compound, symmetry, system, method, calculated VBM–CBM gap [eV]
ordered PbS0.5Se0.25Te0.25, Pm, -, GW (G₀W₀@PBE), 0.64
ZrVTa2Si2, Amm2, at p = 6 GPa, DFT (LDA), 0.00
ZrGe2SiO8, Cmm2, -, HSE03, 3.86
γ-Ge3N4, Fd-3m, -, revPBE+D3(BJ), 2.14